Si dangling bond (backed by two Si and one O) with P in place of the Si near the interface of Al2O3 on Si(001), 0.6 Å deep in Si, interface 2, bottom Si(001)/Al2O3 interface by DFT-r2SCAN (remark: one site in one model; one charge is only metastable; the same calculation in HSE06 missed its lab check) => Fermi energy relative to the Si VBM at which charge states 0 and -1 are equally stable -0.41 eV
P21/c Hf0.5Zr0.5O2 with 12.5% of the cations replaced by La and 12.5% by Ta, unstressed, disorder represented by a single Hf12Zr12La4Ta4O64 quasirandom cell by DFT (LDA) (remark: not checked against measurements) => shortest pseudocubic lattice parameter 5.113 Å, middle pseudocubic lattice parameter 5.232 Å, long-axis lattice parameter of the pseudocubic cell 5.233 Å
LuNi4Sn in F-43m, r2SCAN-relaxed structure by PBEsol + Boltzmann transport with a constant relaxation time (remark: the same calculation in r2SCAN missed its lab check on Hall coefficients for a constant mean free path) => 295 K ordinary Hall coeff. (low field, − for electrons, + for holes) 1.32 ×10⁻¹⁰ m³/C
Al6Re in Cmcm by DFT-r2SCAN (remark: not checked against measurements) => Schottky defect formation energy per formula unit, non-interacting defects 8.64 eV, antisite defect pair formation energy in the dilute limit, without binding energy 3.19 eV, Al Frenkel pair formation energy for well-separated defects 2.53 eV, Re Frenkel pair formation energy for well-separated defects 3.96 eV